First-principles data

HSE06 run on CaLaZn (No. 107), (110) surface, 7.6 Å thick (remark: doubtful: it includes the strain energy of another functional's geometry) finished: surface energy = 0.66 J/m2
r2SCAN run on Au2Cu2Sn3Bi (No. 156), neutral C interstitial defect, 32-atom simulation cell finished: largest shift of a host atom = 0.636 Å
r2SCAN run on Ba2IrAu (No. 160) finished: lattice constant a = 4.597 Å, lattice constant c = 25.43 Å, density = 7.106 g/cm³, mean distance to the nearest neighbour = 2.999 Å, mean distance from Au to its 3 nearest neighbours = 2.654 Å
r²SCAN+SOC run on Ca10LiIn (P-1) (remark: doubtful) finished: density of states within about 0.4 eV of the Fermi level = 1.004 states/eV per atom
HSE06 run on CZTS (Cu2ZnSnS4) (No. 82), Sc incorporated on the Zn sublattice, sublattice concentration 1/4 (remark: doubtful: it includes the strain energy of another functional's geometry) finished: substitution energy = -1.12 eV
LDA run on MgPbSnS3 (No. 156), Ge incorporated on the Sn sublattice, sublattice concentration 1/4 finished: substitution energy = 0.37 eV
r²SCAN+rVV10 run on TiMnO4 (No. 66), neutral Ti antisite on the Mn site, 36-atom cell, chemical potentials of the pure elements (remark: doubtful: it includes the strain energy of another functional's geometry) finished: defect formation energy = -3.72 eV
r2SCAN run on silver hydrogen phosphate (Ag2HPO4) (No. 151), Li incorporated on the Ag sublattice (5-fold site), sublattice concentration 1/6 finished: lattice constant a = 6.395 Å, lattice constant c = 8.583 Å, mean distance from the doped site to its 2 nearest neighbours = 1.975 Å, change in volume per atom = -3.130 %
PBEsol run on Zr4IrPt (No. 124), (101) surface, 6.3 Å thick finished: density of states within about 0.2 eV of the Fermi level = 1.197 states/eV per atom
HSE06 run on Mn2Rh6B (No. 225), (111) surface, 4.5 Å thick (remark: doubtful: it includes the strain energy of another functional's geometry) finished: surface energy = 1.96 J/m2
HSE06 run on IrNi5 (No. 189), (10-10) surface, 11.3 Å thick (remark: doubtful) finished: work function = 3.97 eV
PBEsol run on ordered Mg0.8Zn0.2Cu (No. 123), (110) surface, 6.5 Å thick finished: surface energy = 1.14 J/m2
HSE06+D3 run on HfSe3 (P21/m), sheet, 2 layers finished: electron affinity = 4.74 eV
vdW-DF run on B3PN2 (No. 63) (remark: doubtful: it includes the strain energy of another functional's geometry) finished: energy of formation = -0.73 eV/atom
r2SCAN run on In6P5As (No. 115), S incorporated on the P sublattice (site 2 of 3), sublattice concentration 1/10 finished: lattice constant a = 4.222 Å, lattice constant c = 17.87 Å, mean distance from the doped site to its 4 nearest neighbours = 2.640 Å, change in volume per atom = 1.324 %
vdW-DF3-opt1 run on C40 tantalum digermanide, (11-20) surface, 9.1 Å thick (remark: doubtful) finished: density of states within about 0.2 eV of the Fermi level = 0.362 states/eV per atom
LDA run on CuGe3As4 (No. 31), (010) surface, 13.3 Å thick finished: work function = 4.79 eV
MACE-MPA-0 (machine-learned potential) run on Ru2Ni3Cu2 (No. 166), (11-20) surface, 3.9 Å thick finished: surface energy = 2.12 J/m2
vdW-DF2 run on V18Cu2NiP3 (No. 143) (remark: doubtful: it includes the strain energy of another functional's geometry) finished: energy of mixing from V6NiP and V6CuP in the P3 structure = 0.509 meV/atom
r2SCAN run on HfZr2Ti5N4 (No. 25), C incorporated on the N sublattice (next to 1 Hf and 5 Ti), sublattice concentration 1/12 finished: density of states within about 0.4 eV of the Fermi level = 0.487 states/eV per atom
PET-OMat-S (machine-learned potential) run on V2SeS (Pmc21) finished: transverse speed of sound in a polycrystal = 3.056 km/s, elastic Debye temperature = 411.4 K
LDA run on K2P3 (No. 70), neutral K vacancy (8-fold site), P-rich limit, 40-atom supercell (remark: doubtful: it includes the strain energy of another functional's geometry) finished: defect formation energy = 0.97 eV
MVS run on Y3Sn7 (No. 65), (100) surface, 8.7 Å thick finished: density of states within about 0.2 eV of the Fermi level = 0.296 states/eV per atom
HISS run on Ca4CoNi3O4 (No. 69) finished: largest spin moment on one atom = 1.397 μB
HSE06 run on Ru2RhCo3 (P3m1), (11-20) surface, 3.9 Å film finished: density of states within about 0.2 eV of the Fermi level = 0.295 states/eV per atom, spin polarisation near the Fermi level = 7.46 %, largest spin moment on one atom = 2.349 μB
r2SCAN run on SrGeF6 (R-3), neutral F vacancy, 32-atom cell finished: calculated widest gap near the Fermi level = 3.399 eV, calculated gap between filled and empty levels = 1.675 eV
r2SCAN run on AuAg (No. 51), (001) surface, 20.0 Å thick finished: mean distance to the nearest neighbour = 2.848 Å, distance between the film's outermost nuclei = 18.32 Å, shortest distance between two atoms = 2.828 Å
r²SCAN+D3(BJ) run on HgGaTeI (No. 156), two-dimensional structure, 1-layer finished: energy of formation = -0.39 eV/atom
SevenNet-0 (machine-learned potential) run on Cd2Sn2PAs3 (C2) finished: energy of formation = -0.14 eV/atom
r2SCAN run on Ti2TaAl9 (No. 12), (100) surface, 20.5 Å thick finished: surface energy = 1.67 J/m2
mBEEF run on Ru2Al3 (No. 139), Ag incorporated on the Ru sublattice, sublattice concentration 1/10 (remark: doubtful: it includes the strain energy of another functional's geometry) finished: substitution energy = 1.72 eV
r2SCAN run on Ta2TiC3 (No. 47), N incorporated on the C sublattice (site 2 of 4), with 8.33% nitrogen finished: lattice constant a = 3.125 Å, lattice constant b = 4.417 Å, lattice constant c = 9.372 Å, mean distance from the doped site to its 6 nearest neighbours = 2.256 Å, change in volume per atom = -0.268 %